First-principles data

Si(111), with one F on each top Si atom, etch step (*Si)3SiF + H2O(g) → (*Si)3Si(OH) + HF(g) (H2O replacing F), 1.15 nm² cell by transition-state theory on HSE06-D3(BJ)//r²SCAN+rVV10 with a ωB97M-V cluster correction (remark: r2SCAN+rVV10 missed its lab check on barriers) => log₁₀[r(1 Torr, 25 °C)/s⁻¹] for reaction from the gas phase (r per free site) -10.8, log₁₀[r(1 Torr, 250 °C)/s⁻¹] for reaction from the gas phase (r per free site) -5.3, log₁₀[r(1 Torr, 600 °C)/s⁻¹] for reaction from the gas phase (r per free site) -2.3, common logarithm of the rate coefficient in s⁻¹ for crossing the barrier from the adsorbed state at 25 °C -3.9, common logarithm of the rate coefficient in s⁻¹ for crossing the barrier from the adsorbed state at 250 °C 2.6
SiO2(101) surface (α-cristobalite) bearing 4.9 OH/nm² as single silanols, reaction O-AlMe(OiPr)* + NH3 → O-Al(NH2)(OiPr)* + CH4 (co-reactant's ligand exchange; following O-H* + AlMe2(OiPr) → O-AlMe(OiPr)* + CH4; the grafted Al is bonded to one O and one OH of the surface), slab model with a 1.63 nm² lateral cell by transition-state theory on ωB97M-V//r²SCAN+rVV10 (remark: r2SCAN+rVV10 missed its lab check on barriers) => log10 of the gas-surface reaction rate in s⁻¹ per free site at a reactant gas pressure of 1 Torr and 100 °C -9.8, log10 of the gas-surface reaction rate in s⁻¹ per free site at a reactant gas pressure of 1 Torr and 200 °C -7.2, log10 of the gas-surface reaction rate in s⁻¹ per free site at a reactant gas pressure of 1 Torr and 300 °C -5.5, log10 of the gas-surface reaction rate in s⁻¹ per free site at a reactant gas pressure of 1 Torr and 400 °C -4.2, log10 of the rate coefficient in s⁻¹ for crossing the barrier out of the adsorbed state at 100 °C -8.8, log10 of the rate coefficient in s⁻¹ for crossing the barrier out of the adsorbed state at 200 °C -4.2